Calculated properties

Formula & Symmetry & Case & Method & Remark & Result \\
\hline
monoclinic B2 Co1 Pd1 & P2$_1$/c & -2% uniaxial strain along [010] & r²SCAN & - & density of states within about 0.4 eV of the Fermi level 0.420 states/eV per atom \\
trigonal S6 Se4 Sn3 V2 & P3m1 & +3% uniaxial strain along [11-20] & LDA & doubtful: the cells may differ in a second way, such as a distortion that only some of them made, so their differences needn't come from the stated change & density of states within about 0.4 eV of the Fermi level 0.398 states/eV per atom \\
GdCoPbSi2 & Fmm2 & - & GGA-PBEsol & - & density of states within about 0.4 eV of the Fermi level 0.702 states/eV per atom; spin polarisation near the Fermi level -48.45 %; largest spin moment on one atom 6.923 μB \\
Fe3Pt12Al & P4/mmm & +1.5% biaxial strain in the (001) plane & r²SCAN & - & density of states within about 0.4 eV of the Fermi level 0.668 states/eV per atom; spin polarisation near the Fermi level -2.82 %; largest spin moment on one atom 3.560 μB \\
tetragonal Hf2 In1 Sc4 Tl1 & P4/mmm & +1.5% biaxial strain in the (001) plane, other dimensions held & r2SCAN+SOC & - & density of states within about 0.4 eV of the Fermi level 0.969 states/eV per atom \\
hexagonal Al6 Ba5 & P$\bar{6}$m2 & - & TPSS & - & density of states within about 0.4 eV of the Fermi level 0.656 states/eV per atom \\
monoclinic Ce1 P5 & P2$_1$/m & - & PBEsol+SOC & - & density of states within about 0.4 eV of the Fermi level 1.299 states/eV per atom; largest spin moment on one atom 0.034 μB \\
monoclinic neptunium disilicide (NpSi$_2$) & C2/c & +3.6% uniaxial strain along [010] & HSE & - & density of states within about 0.4 eV of the Fermi level 0.491 states/eV per atom; largest spin moment on one atom 3.579 μB \\
HfTiPt9In & I4/mmm & at 8 GPa & r²SCAN & - & density of states within about 0.4 eV of the Fermi level 0.374 states/eV per atom \\
tetragonal Fe1 Pd1 Sb1 & P4/nmm & spins up-down-up-down & HSE12 & - & density of states within about 0.4 eV of the Fermi level 0.279 states/eV per atom; largest spin moment on one atom 3.298 μB \\
PdSn3 & Cmce & - & GGA-PBEsol & - & density of states within about 0.4 eV of the Fermi level 0.367 states/eV per atom \\
orthorhombic Fe3 Ni6 Pd1 Pt2 & Pmm2 & at 7.5 GPa & r2SCAN-L & - & density of states within about 0.4 eV of the Fermi level 0.810 states/eV per atom; spin polarisation near the Fermi level -61.23 %; largest spin moment on one atom 3.053 μB \\